Li4TaBiNb2O12 [R3], -3% uniaxial strain along [0001]
functional: DFT-PBEsol
average lateral strain: 0.878 %

LaCu2Si2 [I4/mmm], +3% uniaxial strain along [110]
functional: DFT (r2SCAN)
average lateral strain: -0.829 %

Pb2CuWO6 [I4/m], +2% uniaxial strain along [001]
functional: DFT-PBEsol
average lateral strain: -0.536 %

PbSc2B2O7 [R32], +1% uniaxial strain along [0001]
functional: DFT (r2SCAN)
average lateral strain: -0.353 %

Ba2Mn3As2O2 [I-4m2], -2% uniaxial strain along [110]
functional: DFT-PBEsol
average lateral strain: 0.586 %

TiS [P63/mmc], +0.5% uniaxial strain along [0001]
functional: DFT-PBE
average lateral strain: -0.164 %

PtPdTe2Se2 [P3m1], +3% uniaxial strain along [11-20]
functional: DFT-PBEsol
average lateral strain: -1.078 %

CrFeB4 [P-6m2], +2% uniaxial strain along [1-100]
functional: DFT-PBEsol
average lateral strain: -0.560 %